Computed values

slab of Si(001) with an otherwise unterminated 2×1 surface, band of the Ge-H stretch of GeH bonded to three Si (one mode per cell) at the reacting site before the step Cl* + H* → HCl(g) (at the two atoms of one dimer (Si-Cl and Ge-H)), simulation cell of 2.4 nm²
functional: PBEsol
harmonic frequency: 2015 1/cm

the gas-phase reaction Cu(hfac)(vtms) → Cu(hfac) + vtms, hfac: hexafluoroacetylacetonate, vtms: vinyltrimethylsilane, SiC5H12
functional: a collision-limit estimate on CCSD(T)//PBE0-D3(BJ) with Lindemann falloff
remark: not checked against measurements
decadic logarithm of the maximum rate coefficient in s⁻¹ at 300 °C in 100 Pa of N2: 2.4

polar orthorhombic (Pca21) Hf0.5Zr0.5O2 with Si on 3.12% of the cation sites, stress-free, one quasi-random Zr16Hf15SiO64 cell, lowest unconstrained path found for polarization reversal in 32 formula units
functional: r2SCAN+rVV10
average volume per cation in the transition-state structure: 33.50 Å³
calculated band gap (at the transition state): 4.68 eV

TiN (Fm-3m, #225), freestanding [111]-oriented nanowire, 0.94 nm in diameter,, 54 atoms per unit cell, composition Ti27N27
functional: r2SCAN
remark: magnetic here, unlike the bulk, perhaps spuriously; functionals differ widely on its moments
largest atomic moment, m_max: 0.46 μ_B
minimum local magnetic moment (negative if antiparallel to the largest): -0.05 μ_B
net total of the atom-resolved magnetic moments (54-atom cell): 5.01 μ_B